Computed values

crystal, case, method, remark, result
splitting of chemisorbed CH₂OH into adsorbed HCHO and a hydrogen adatom on Al-terminated NiAl(100), -, optB88-vdW//rev-vdW-DF2, not checked against measurements, reaction energy with each species adsorbed separately -1.05 eV
"dimerized silicon (100)-(2×1) whose dimers each carry one hydrogen atom and one OH group, the latter always on the same side of the row", "reaction O-H* + O-GaMe2* → (O)2GaMe* + CH4 (later ligand exchange; following O-H* + GaMe3 → O-GaMe2* + CH4; the grafted Ga is bonded to one O and one OH of the surface), calculated in a cell of 1.18 square nanometers", r2SCAN+rVV10, not checked against measurements, "E(separated products) − E(initial state) -0.12 eV; ΔE_r to the adsorbed state, before desorption -0.32 eV; desorption energy of the gaseous byproduct 0.20 eV"
adsorbed CH₂CHCH₂ → adsorbed CH₂CHCH + adsorbed H on θ-CuAl₂(101) with Al/Cu termination, -, rev-vdW-DF2, not checked against measurements; the surface itself rearranges, reaction energy with each species adsorbed separately 0.24 eV
"dissociation of adsorbed Ni(CH₂CHCH₂)₂ into adsorbed Ni(CH₂CHCH₂)(CH₂CCH₂) and adsorbed H on Ni-terminated δ-Ni₂Si(100), axes ordered b < a < c, at a SiCl precoverage of 8.6 nm⁻²", 1.05 nm² of surface per periodic cell, RPBE//rev-vdW-DF2, this method puts whole depositions too far uphill; the surface itself rearranges; the layer rearranges into a lower form than its reference; an adsorbed state may be short-lived; the layer has a lower arrangement that the search missed, reaction energy with each species adsorbed separately 2.16 eV
CH₃CH₂I(ad) → CH₂CH₂I(ad) + H(ad) on Cp/Rh(111) (Cp precoverage 1.9 × 10¹⁴ cm⁻²), 1.57 nm² of surface per periodic cell, optB88-vdW//rev-vdW-DF2, not checked against measurements; an adsorbed state may be short-lived, reaction energy with each species adsorbed separately 0.16 eV
H loss from CH₃CH₂CH₂CH* to give CH₃CH₂CH₂C* and H* on the Si-terminated (101̄1) facet of hexagonal-phase MoSi₂, -, optB88-vdW//rev-vdW-DF2, not checked against measurements, reaction energy with each species adsorbed separately 0.16 eV
splitting of Al(C₂H₅)₃Cl* into Al(C₂H₅)₂Cl* + C₂H₅* on the mixed aluminum/ruthenium-terminated RuAl(110) surface, -, r2SCAN+rVV10//rev-vdW-DF2, this method puts whole depositions too far uphill; a bond is so stretched that an adsorbate may be little more than its pieces; the slab's lower magnetic state isn't used, reaction energy with each species adsorbed separately -1.59 eV
otherwise H-covered Ge(001)-2×1, "reaction Br* + H* → HBr(g) (recombinative desorption) at facing atoms of two dimer rows (Ge-Br and Ge-H), 2.56 nm² cell", HSE06-D3(BJ)//r2SCAN+rVV10, not checked against measurements; its electronic state is in doubt, ΔE to the non-interacting products (reaction energy) 2.65 eV; energy of reaction to the adsorbed products (desorption not included) 2.28 eV; desorption energy E_des (gaseous product) 0.37 eV
reaction Ta((CH3)3CN)(HN(CH3)2)(N(CH3)2)(NH)* → Ta((CH3)3CN)(N(CH3)2)(NH)* + HN(CH3)2* on N-terminated ε-TaN(10-11), -, RPBE//rev-vdW-DF2, this method puts whole depositions too far uphill, reaction energy with each species adsorbed separately -1.35 eV
reaction Al(CH₃)ClI* → AlClI* + CH₃* on Al-terminated D0₂₃-ZrAl₃(110), -, r2SCAN+rVV10//rev-vdW-DF2, this method puts whole depositions too far uphill, reaction energy with each species adsorbed separately 0.26 eV
(110) ZnF₂ surface, "ligand transfer F* + BBr3 → Br* + BFBr2, which hands Br to a top Zn atom (originally bonded to 5 F), simulation cell with a 1.65 nm² cross-section parallel to the surface", rev-vdW-DF2//r2SCAN+rVV10, not checked against measurements; the product has a lower form, ΔE_r from the lowest-energy bound state found to the separated products 1.16 eV
clean MgO(100), "etch step SF4(g) → F (on 1 Mg) + SF3 (on 2 Mg and 1 O), with the surface's Mg-O parted (SF4 breaking its S-F bond), computational cell spanning 1.41 nm² in the surface plane", RPBE//r2SCAN+rVV10, not checked against measurements, reaction energy from separated reactants to product -0.07 eV
α-cristobalite SiO₂(101) with single silanols (one OH per surface Si) at 4.9 per nm², "reaction O-H* + Co(iPr-amd)2 → O-Co(iPr-amd)* + HiPr-amd (first ligand exchange; iPr-amd = N,N'-diisopropylacetamidinato), cell cross-section 1.63 nm² parallel to the surface", RPBE//r2SCAN+rVV10, not checked against measurements, "energy of the separated products relative to the separated reactants 0.38 eV; product-complex energy relative to the separated reactants (products adsorbed, not yet desorbed) 0.61 eV; desorption energy E_des (gaseous product) -0.23 eV"
amorphous Zr2Al2O7, "reaction Zr-O + HBr → Zr-Br + H-O of one molecule with one Zr-O bond, at one 2.15 Å bond picked for a low transition state, with the attacked Zr bonded to 7 O, and the leaving O to 2 Al and 1 Zr at angles of 103° and 129° to the bond", r2SCAN+rVV10, this method missed its lab check on reaction energies; a learned potential made the glass; other bonds change too; the search is unsure in glasses with a metal; the molecule splits at another bond first; the attacked bond doesn't fully break, ΔE_r with respect to the isolated gas molecule and the empty glass host (exothermic if < 0) 0.49 eV
step in which adsorbed W(C₂H₅)Cl₄ and adsorbed H react to give adsorbed WCl₄ and adsorbed C₂H₆ on W(110), -, RPBE//rev-vdW-DF2, this method puts whole depositions too far uphill, reaction energy with each species adsorbed separately 0.00 eV
reaction Hf(N(CH3)2)3(NH)* → Hf(N(CH3)2)3N* + H* on Hf/N-terminated HfN(100), -, r2SCAN+rVV10//rev-vdW-DF2, this method puts whole depositions too far uphill, reaction energy with each species adsorbed separately 0.02 eV
decomposition of N₂H₄* into NH₂NH* and H* over Ru(0001) with MeCp preadsorbed at 1.9 × 10¹⁴ cm⁻², 1.59 nm² of surface per periodic cell, optB88-vdW//rev-vdW-DF2, not checked against measurements, reaction energy with each species adsorbed separately -0.85 eV
N₂H₄* → 2 NH₂* at an Ir(211) surface covered beforehand by 1.6 (EtCp) per square nanometre, 1.82 nm² of surface per periodic cell, RPBE//rev-vdW-DF2, not checked against measurements, reaction energy with each species adsorbed separately -2.50 eV
"Br loss from SiBr₂N(CH₃)₂* to give SiBrN(CH₃)₂* and Br* on Si-terminated C49-TiSi₂(021) (a axis shortest, b axis longest)", -, r2SCAN+rVV10//rev-vdW-DF2, not checked against measurements, reaction energy with each species adsorbed separately -0.89 eV
step Si₂H₆* + I* → SiH₃SiH₂* + HI* on Mo(110) with a preadsorbed I coverage of 5.3 nm⁻², 1.12 nm² of surface per periodic cell, rev-vdW-DF2, "not checked against measurements; an adsorbed state may be short-lived; only a state on top of the layer, and a chemisorbed one may have been missed; it may split as it lands; the layer rearranges into a higher form than its reference, and a lower one may exist; an adsorbate has partly split", reaction energy with each species adsorbed separately -0.36 eV
hydroxylated α-Al₂O₃(0001) with 15.3 bridging OH/nm², "reaction O-H* + O-Co(C5H5)* → (O)2Co* + CpH (later ligand exchange; following O-H* + CoCp2 → O-Co(C5H5)* + CpH; the grafted Co is bonded to one O and two OH of the surface), cell cross-section 1.37 nm² parallel to the surface", ωB97M-V//r2SCAN+rVV10, not checked against measurements; its electronic state is in doubt; the initial surface has a lower form; the reference surface isn't in its lowest form; the surface rearranged as it relaxed, reaction energy to the separated products at the best site found 1.36 eV
otherwise hydrogen-terminated diamond(110), "reaction Cl* + H* → HCl(g) (recombinative desorption) at two bonded surface atoms (C-Cl and C-H), cell cross-section 1.07 nm² parallel to the surface", r2SCAN+rVV10, not checked against measurements, ΔE to the non-interacting products (reaction energy) 2.43 eV; energy of reaction to the adsorbed products (desorption not included) 2.24 eV; desorption energy E_des (gaseous product) 0.19 eV
otherwise clean AlAs(110), "reaction Cl* + H* → HCl(g) (recombinative desorption) at two bonded surface atoms (Al-Cl and As-H), 1.36 nm² cell", rev-vdW-DF2//r2SCAN+rVV10, not checked against measurements, "E(separated products) − E(initial state) 1.66 eV; ΔE_r to the adsorbed state, before desorption 1.30 eV; desorption energy of the gaseous byproduct 0.37 eV"
amorphous Zn₂SiO₄ network, "reaction Zn-O + HF → Zn-F + H-O of one molecule with one Zn-O bond, attack at the Zn of one ZnO4 unit, on a typical 1.95 Å bond whose leaving O is linked to 1 Si and 2 Zn at 109° and 135° to it", r2SCAN+rVV10, this method missed its lab check on reaction energies; a learned potential made the glass; other bonds change too; the search is unsure in glasses with a metal; the attacked bond doesn't fully break, ΔE_r with respect to the isolated gas molecule and the empty glass host (exothermic if < 0) 0.24 eV
the reaction Ni(CH3NC(CH3)NCH2)* → Ni* + CH3NC(CH3)NCH2* on Ni/Si-terminated NiSi(010) (axes b < a < c), -, r2SCAN+rVV10//rev-vdW-DF2, this method puts whole depositions too far uphill, reaction energy with each species adsorbed separately -0.12 eV
"Al(CH₃CH(CH₂)CH₃)2Cl → Al(CH₃CH(CH₂)CH₃)Cl + CH₃CH(CH₂)CH₃ (all species adsorbed, Ni₂Al₃(101̄1), Al termination)", -, rev-vdW-DF2, this method puts whole depositions too far uphill, reaction energy with each species adsorbed separately -0.36 eV
"4H-SiC(0001), with one OH on each top Si atom", "reaction O-H* + WF6 → O-WF5* + HF (first ligand exchange), 0.98 nm² cell", HSE06-D3(BJ)//r2SCAN+rVV10 with a ωB97M-V cluster correction, not checked against measurements; on the hexagonally stacked one of this polytype's two terraces, "energy of the separated products relative to the separated reactants 0.01 eV; product-complex energy relative to the separated reactants (products adsorbed, not yet desorbed) -0.20 eV; desorption energy E_des (gaseous product) 0.21 eV"
H elimination from adsorbed SiH₃Cl to adsorbed SiH₂Cl on Si-terminated IrSi(011) (lattice axes b < a < c) carrying 5.1 F/nm², 1.57 nm² of surface per periodic cell, optB88-vdW//rev-vdW-DF2, not checked against measurements; it may split as it lands, reaction energy with each species adsorbed separately -1.09 eV
CH₃CH₂C* dissociation to CH₃CHC* + H* on the Ti₅Si₃(0001) surface exposing both Si and Ti, -, rev-vdW-DF2, not checked against measurements; the program warned about an electronic state, reaction energy with each species adsorbed separately -0.86 eV
otherwise bare Si(001)-(2×1), "reaction I* + H* → HI(g) (recombinative desorption) at facing atoms of two dimer rows (Ge-I and Ge-H), cell cross-section 2.36 nm² parallel to the surface", HSE06-D3(BJ)//r2SCAN+rVV10, "not checked against measurements; a state with two lone dangling bonds may have a lower, spin-polarized form", ΔE to the non-interacting products (reaction energy) 2.14 eV
Pt(CH₂CHCH)* → Pt* + CH₂CHCH* on the Pt(111) surface, -, rev-vdW-DF2, this method puts whole depositions too far uphill, reaction energy with each species adsorbed separately 0.23 eV
amorphous TeO2, "reaction Te-O + H2O → Te-OH + H-O of one molecule with one Te-O bond, at one 1.88 Å bond picked for a low product, with the attacked Te bonded to 3 O, and the leaving O to 2 Te at an angle of 129° to the bond", r2SCAN on r2SCAN+rVV10 geometries, the same calculation in r2SCAN+rVV10 missed its lab check on reaction energies; a learned potential made the glass; the molecule splits at another bond first; the attacked bond doesn't fully break, ΔE_r with respect to the isolated gas molecule and the empty glass host (exothermic if < 0) -0.44 eV